First-principles data

Q: What does r2SCAN shifted to the HSE06 gap give for Pu2Ti2O7 [C2/m]?
A: The refractive index in the long-wavelength limit is 2.02, the optical permittivity ε_opt is 4.07, the index of refraction at 589 nm is 2.09, the Δn(λ → ∞) is 0.043, the birefringence at 589 nm is 0.051 and the Abbe no. is 17.

Task: estimate the r2SCAN+U shifted to the HSE06 gap result for FeTiF6 [#71].
Answer: refractive index in the long-wavelength limit 1.60, optical permittivity ε_opt 2.57, index of refraction at 589 nm 1.84, Δn(λ → ∞) 0.058, birefringence at 589 nm 0.218 and E_onset (direct absorption, α = 1/μm) 2.24 eV

Q: What does r2SCAN+U shifted to the HSE06 gap give for V5O12 [#5]?
A: The refractive index in the long-wavelength limit is 2.50, the optical permittivity ε_opt is 6.24, the index of refraction at 589 nm is 3.26, the Δn(λ → ∞) is 0.141, the birefringence at 589 nm is 1.489 and the E_onset (direct absorption, α = 1/μm) is 2.03 eV.

Task: estimate the r2SCAN+U shifted to the HSE06 gap result for Ba2CrO4 [#62].
Answer: refractive index in the long-wavelength limit 1.94, optical permittivity ε_opt 3.78, index of refraction at 589 nm 1.99, Δn(λ → ∞) 0.078, birefringence at 589 nm 0.087 and Abbe no. 26

Q: What does r2SCAN shifted to the HSE06 gap give for Cs2PbCdO4 [I-4]?
A: The refractive index in the long-wavelength limit is 1.98, the optical permittivity ε_opt is 3.91, the index of refraction at 589 nm is 2.13, the Δn(λ → ∞) is 0.064, the birefringence at 589 nm is 0.009 and the E_onset (direct absorption, α = 1/μm) is 2.37 eV.

Q: What does r2SCAN shifted to the HSE06 gap give for Cs2BaOsO6 [#225]?
A: The refractive index in the long-wavelength limit is 2.24, the optical permittivity ε_opt is 5.03, the index of refraction at 589 nm is 2.45, the E_onset (direct absorption, α = 1/μm) is 2.69 eV, the computed onset energy in excess of the band gap E_g is 0.41 eV and the E_onset (direct absorption, α = 10/μm) is 3.05 eV.

Q: What does r2SCAN+rVV10 shifted to the HSE06 gap give for K3Au3As2 [R-3m]?
A: The refractive index in the long-wavelength limit is 3.04, the optical permittivity ε_opt is 9.24, the index of refraction at 589 nm is 4.02, the Δn(λ → ∞) is 0.329, the birefringence at 589 nm is 0.978 and the E_onset (direct absorption, α = 1/μm) is 1.41 eV.

Q: What does r2SCAN+rVV10 shifted to the HSE06 gap give for yttrium oxybromide [#166]?
A: The refractive index in the long-wavelength limit is 1.94, the optical permittivity ε_opt is 3.76, the index of refraction at 589 nm is 1.98, the Δn(λ → ∞) is 0.004, the birefringence at 589 nm is 0.004 and the Abbe no. is 38.